compound	symmetry	case	method	result	lab value
FeNi₆Ge	Fm-3m, cubic	-	r2SCAN	total magnetic moment per atom 0.76 μB/atom	-
D023-ZrGa₃	I4/mmm, tetragonal	-	r2SCAN, from the optical spectrum	plasma frequency of the conduction electrons 4.96 eV	-
Nb4GaC2	Cmcm	-	anisotropic Eliashberg theory in r2SCAN	anisotropic Eliashberg Tc with the r2SCAN functional (incl. SOC correction, if any) 0.8 K	-
ZrRhCu	P4/nmm	-	r2SCAN	width of the spectral range with hyperbolic behavior 0.00 eV; chroma √(a*² + b*²) 7; L* 73; CIELAB red–green component -2; b* (yellowness/blueness) -7; lowest principal plasma energy 3.14 eV	-
CaMgAl₄	F-43m, cubic	-	r2SCAN	ρ(300 K) 11.7 micro-ohm cm	-
Bi2CuFeO6	R3	-	r2SCAN+U	total magnetic moment per atom 0.30 μB/atom	-
Zn3BeTe4	P-43m	-	AMSET without the carriers' screening of phonons (r2SCAN's bands fitted to HSE06's, with spin-orbit coupling)	AMSET thermopower at n = 10¹⁹ cm⁻³ and T = 900 K -479 μV K⁻¹; polar optical phonon scattering rate of electrons in the pure crystal at 900 K 117.7 per ps	-
Co (cobalt metal)	Fm-3m, cubic	-	r2SCAN+rVV10	total magnetic moment per atom 1.84 μB/atom	saturation moment per atom 1.7 μB (close-packed cubic)
Zn₅In₂S₈	P2, monoclinic	-	r2SCAN	atomic volume 21.7 Å^3/atom	-
FeHfCl₆	P-31c, trigonal	-	r2SCAN+U+rVV10	density 3.74 g/cc; energy relative to the most stable decomposition products -13 meV atom⁻¹	-
Cd5Te4S	I-4	-	r2SCAN	calculated electronic band gap 1.15 eV	-
Mg30CoAlO32	P4/mmm	-	r2SCAN+U	calculated electronic band gap 2.24 eV	-
Ca₂GaGeN	P2₁/m, monoclinic	-	r2SCAN	total magnetic moment per atom 0.00 μB/atom	-
La₄Bi₂O	I4/mmm, tetragonal	-	r2SCAN, from the optical spectrum	plasma frequency of the conduction electrons 2.67 eV	-
Nb₅AlSn₂	I4/mcm, tetragonal	(112) facet	r2SCAN	work function 3.94 eV	-
CuBe₂GaSe₄	I-42m, tetragonal	-	DD-r2SCANH with spin-orbit coupling	E_g^dir − E_g (DD-r2SCANH) 0.16 eV	-